Computed values

formula  space group  theory  result
Mn5Ge  P-3m1  GGA-PBEsol  DOS within ~0.2 eV of EF 1.287 states/eV per atom; degree of spin polarisation around EF 90.69 %; Hill shear modulus 53.78 GPa; VRH Young's modulus 147.2 GPa; C11 318.5 GPa; C12 150.1 GPa
Ti2S  P-3m1  r2SCAN meta-GGA  DOS within ~0.2 eV of EF 0.416 states/eV per atom; mean Fermi speed 2.494 10⁵ m/s; Hill shear modulus 59.87 GPa; VRH Young's modulus 156.1 GPa; C11 205.0 GPa; C12 82.65 GPa
TaRh3  P63/mmc  DFT-LDA  DOS within ~0.2 eV of EF 0.662 states/eV per atom
TiIr  Cmcm  LDA+SOC  DOS within ~0.2 eV of EF 0.900 states/eV per atom